[rev-vdW-DF2] laurionite (HPbOCl), +4.5% shear, axes [001] and [010]: harmonic mean of the directional hole effective masses = 1.535 m_e, strain energy per atom = 0.692 meV/atom, shear stress component = 0.289 GPa
[DFT-r2SCAN] tetragonal Ge2HfSnO6 (space group P4/mmm, No. 123) (remark: doubtful): harmonic mean of the directional hole effective masses = 1.601 m_e
[DFT (LDA)] TiSiO4 (space group Cmmm), +1.5% biaxial strain in the (010) plane: harmonic mean of the directional hole effective masses = 1.812 m_e
[DFT-PBEsol] tetragonal NaBiSn2O6 (space group P4/mmm, No. 123) (remark: doubtful): harmonic mean of the directional hole effective masses = 1.566 m_e
[DFT-PBEsol] LiZnPO4 (space group I-4), +2% uniaxial strain along [001]: harmonic mean of the directional hole effective masses = 2.715 m_e, strain energy per atom = 0.590 meV/atom, applied uniaxial stress (σ > 0 for tension) = 0.886 GPa
[DFT (LDA)] triclinic YTaBr2Cl6 (space group P1, No. 1) (remark: doubtful): harmonic mean of the directional hole effective masses = 2.201 m_e
[DFT-PBEsol] InGaO3 (space group R-3): harmonic mean of the directional hole effective masses = 1.661 m_e
[DFT-PBEsol] Hf2ZrSiO8 (space group I-4m2): harmonic mean of the directional hole effective masses = 2.878 m_e
[DFT-PBE] orthorhombic Mg3HgSTe3 (space group Pmm2, No. 25), uniaxial ε_[100] = +1%, ε⊥ = 0: harmonic mean of the directional hole effective masses = 0.336 m_e
[DFT-PBE] rhombohedral cadmium metastannate (space group R32, No. 155), (11-20)-plane biaxial strain: +3% (remark: doubtful): harmonic mean of the directional hole effective masses = 1.660 m_e, strain energy per atom = 12.55 meV/atom
[DFT-PBE] 21R-carborundum, (0001)-plane biaxial strain: +2.4%: harmonic mean of the directional hole effective masses = 0.504 m_e, strain energy per atom = 20.51 meV/atom, average in-plane stress (tensile positive) = 12.51 GPa [experiment: unstrained SiC (4H, P63mc): hole mass 1 m_e (density-of-states)]
[DFT (LDA)] tetragonal chalcocite (dicopper sulfide), uniaxial ε_[110] = +1%, ε⊥ = 0 (remark: doubtful): harmonic mean of the directional hole effective masses = 1.067 m_e [experiment: unstrained Cu2S (γ): hole mass 1.7 m_e (300 K)]